First-principles data

* Cs3Rb4KF8 (space group R-3m): HSE06 bandgap calculated with spin–orbit coupling (SOC) 7.34 eV
* Heusler Au<sub>2</sub>InY (space group Fm-3m, no. 225): r2SCAN K<sub>0</sub> 101 GPa
* Ge<sub>2</sub>LaRuSi (space group I4mm, no. 107): r2SCAN La 5d electron count per atom (filled states) 2.2, DOS-weighted average of E − E<sub>F</sub> over occupied La 5d states -2.89 eV, La 4f electron count per atom (filled states) 0.2, DOS-weighted average of E − E<sub>F</sub> over occupied La 4f states -1.76 eV, Ru 4d electron count per atom (filled states) 7.5, DOS-weighted average of E − E<sub>F</sub> over occupied Ru 4d states -2.46 eV
* Na2RuH6 (space group Cmcm): r2SCAN computed smallest valence-to-conduction band separation at the same k-point 0.93 eV
* sodium promethium actinium sulfide (Na<sub>3</sub>Pm<sub>2</sub>AcS<sub>6</sub>) (space group C2/m, no. 12): r²SCAN+rVV10 (remark: 4f levels left out) distance to the convex hull 10 meV atom⁻¹, mass density 4.35 g/cc, DFT+SOC formation energy -2.088 eV/atom
* Nb2V3Cr (space group R-3m): r2SCAN absorption cross section per unit volume of a small sphere in water from 400 to 700 nm 9.5 μm²/μm³, absorption cross section per unit volume of a small sphere in water from 700 to 1350 nm 2.7 μm²/μm³
* CsCl-type YTl (space group Pm-3m): r2SCAN unscreened plasma energy of the conduction electrons 4.30 eV, lowest plasmon energy 10.91 eV, plasmonic figure of merit −ε′/ε″ at 633 nm 0.19, opaque-surface solar absorptance α<sub>sol</sub> 38 %, visible light transmittance of a 10 nm film 19 %, average imaginary part of the interband relative permittivity (800–2500 nm) 36
* Sc4TeS2 (space group Cmcm): r2SCAN ρλ along the worst axis 39.6 ×10⁻¹⁶ Ω m²
* BaCe2O4 (space group Pnma): HSE06 maximum absolute local magnetic moment on Ce (atomic-sphere integration) 0.93 Bohr magnetons
* Co-Ni-Cu compound CoNi<sub>6</sub>Cu (space group P4/mmm, no. 123): r2SCAN Co local moment 2.09 Bohr magnetons
* La-Mg-Tl compound LaMgTl (space group P-62m, no. 189): r2SCAN magnitude of the Mg quadrupole coupling constant 2.00 MHz, Mg NQR frequency ν<sub>NQR</sub> (highest line) 0.597 MHz
* bixbyite Al<sub>2</sub>O<sub>3</sub> (space group Ia-3, no. 206): r2SCAN elastic stiffness constant C<sub>11</sub> 447 GPa, elastic stiffness constant C<sub>12</sub> 129 GPa, elastic stiffness constant C<sub>44</sub> 131 GPa
* Li2TlSbCl6 (space group R-3): r²SCAN+rVV10 shifted to the HSE06 gap long-wavelength refractive index 1.94, high-frequency relative permittivity 3.77, refractive index at a wavelength of 589 nm 2.02, Δn (long-wavelength limit) 0.018, birefringence at 589 nm 0.025, reciprocal dispersive power 15
* RbCm(SO<sub>4</sub>)<sub>2</sub> (space group P2/c, no. 13): r2SCAN absolute local spin moment on curium including SOC 6.28 Bohr magnetons
* gadolinium neptunium oxide (GdNpO<sub>4</sub>) (space group P4/mmm, no. 123): r²SCAN+U magnitude of the O quadrupole coupling constant 1.43 MHz, O NQR frequency ν<sub>NQR</sub> (highest line) 0.411 MHz
* CeNi2F8 (space group C2/m): r²SCAN+U shifted to the HSE06 gap long-wavelength refractive index 1.90, high-frequency relative permittivity 3.62, refractive index at a wavelength of 589 nm 2.10, Δn (long-wavelength limit) 0.096, birefringence at 589 nm 0.136, direct absorption onset at α = 1 μm⁻¹ 2.22 eV
* La3ZnAlS7 (space group P6_3): r2SCAN shear modulus of elasticity 28.8 GPa, Young's modulus 74.4 GPa, lateral contraction ratio ν 0.29, mass density 4.35 g/cc, bulk modulus 57.5 GPa, universal anisotropy 0.96
* lanthanum palladium telluride (LaPd<sub>6</sub>Te<sub>2</sub>) (space group I4mm, no. 107): r2SCAN electric field gradient (EFG) V<sub>zz</sub> at lanthanum nuclei -1.59 ×10²¹ V/m², lanthanum electric field gradient (EFG) asymmetry parameter 0.00, magnitude of the La quadrupole coupling constant 7.90 MHz, La NQR frequency ν<sub>NQR</sub> (highest line) 1.69 MHz
* AsBa<sub>2</sub>Sb<sub>2</sub> (space group Immm, no. 71): r²SCAN+rVV10 K<sub>0</sub> 42 GPa
* strontium lanthanum manganese oxide (Sr<sub>4</sub>LaMn<sub>5</sub>O<sub>13</sub>) (space group P2/m, no. 10): r²SCAN+U computed insulating-spin bandgap 2.85 eV
* V-Pd-Au compound VPd<sub>2</sub>Au<sub>5</sub> (space group Pbam, no. 55): r2SCAN absolute local spin moment on V including SOC 2.26 Bohr magnetons
* K<sub>2</sub>O<sub>8</sub>RbTbV<sub>2</sub> (space group P-3m1, no. 164): HSE06 (remark: 4f levels left out) computed smallest valence-to-conduction band separation at the same k-point 5.10 eV
* lithium thallium iodide (LiTl<sub>4</sub>I<sub>5</sub>) (space group R-3m, no. 166): r²SCAN+rVV10 in-plane (ab) hole effective mass 0.39 m0, hole effective mass along c 0.38 m0
* Sr-La-Sn compound SrLa<sub>2</sub>Sn<sub>9</sub> (space group P4/mmm, no. 123): r2SCAN mean Bader charge on strontium atoms 1.28 e, mean Bader charge on lanthanum atoms 1.34 e, mean Bader charge on tin atoms -0.44 e